r²SCAN+U predicts that Cu5Co2O7 in #12 has a maximum atomic magnetic moment μ_max of 2.56 Bohr magnetons, a magnetisation μ_0M of 0.00 T and an energy by which FM order is favored over the best competing order of -97 meV per magnetic atom. r²SCAN+rVV10 gives TlNiCoSe2 in #119 a maximum atomic magnetic moment μ_max of 1.97 Bohr magnetons, a magnetisation μ_0M of 0.00 T, a magnitude of the spin polarization at the Fermi level of 0.0 % and an energy by which FM order is favored over the best competing order of -12 meV per magnetic atom. DFT-r2SCAN gives MnAlB in #63 a maximum atomic magnetic moment μ_max of 2.37 Bohr magnetons, a magnetisation μ_0M of 0.00 T, a magnitude of the spin polarization at the Fermi level of 0.0 % and an energy by which FM order is favored over the best competing order of -97 meV per magnetic atom. r²SCAN+U predicts that BaMnTeO6 in #74 has a maximum atomic magnetic moment μ_max of 2.46 Bohr magnetons, a magnetisation μ_0M of 0.00 T and an energy by which FM order is favored over the best competing order of -9 meV per magnetic atom.